Simulation summary

| formula | space group | theory | minimum optical phonon frequency ω$_{min}$ at the Γ point (imaginary modes negative) [cm⁻¹] |
|---|---|---|---|
| Ca$_2$MgS$_3$ | Immm | PET-OMat-S+D3(BJ) (machine-learned potential) | 111.4 |
| CaAuGa | C2/m | GGA-PBEsol | 62.07 |
| ordered In$_{0.4}$Ga$_{0.6}$Sb | I$\bar{4}$m2 | PET-MAD-S 1.6 (machine-learned potential) | 38.47 |
| FeSeS | P2$_1$/c | GGA-PBEsol | 148.8 |
| MnAuZn$_2$ | I$\bar{4}$m2 | PET-OMat-S (machine-learned potential) | 110.6 |
| CaLa$_3$Pt$_2$ | Pmc2$_1$ | r²SCAN | 36.71 |
| Mg2La3Pt2AuIn | Amm2 | GGA-PBEsol | 62.09 |
| CaAgGe$_2$ | P2$_1$/m | GGA-PBEsol | 63.75 |
| Ta$_2$VFe$_3$ | P6$_3$/mmc | PET-OMat-S (machine-learned potential) | 62.66 |
| Sn2Si5C | Cm | PET-OMAD-S (machine-learned potential) | 78.71 |
| Ca$_2$AlBiO$_6$ | P2$_1$/c | MACE-MPA-0+D3(BJ) (machine-learned potential) | 88.67 |
| Co$_4$Ni$_3$ | Immm | PET-OMat-S (machine-learned potential) | 83.32 |
| HgZn$_4$STe$_4$ | Imm2 | MACE-MPA-0 (machine-learned potential) | 22.51 |
| Nb5In | P4/mmm | PET-OMAD-S (machine-learned potential) | 67.23 |
| Ag2ZnSiS4 | Pmn21 | GGA-PBEsol | 36.34 |
| Ta5Mo | Cmmm | EAM (force field) | 69.76 |